Computed values

| Crystal | Space group | Functional | Result |
|---|---|---|---|
| LaZn3As3 | Pnma | HSE06 | calculated least direct gap 0.61 eV; calculated band gap with spin-orbit coupling 0.38 eV |
| RbNaOsF6 | P312 | HSE06 | calculated least direct gap 2.34 eV |
| LaCmCl6 | P-6 | HSE06 | calculated least direct gap 5.65 eV; calculated band gap with spin-orbit coupling 5.28 eV |
| Mg3MnSe4 | P-43m | HSE06 | calculated least direct gap 3.33 eV |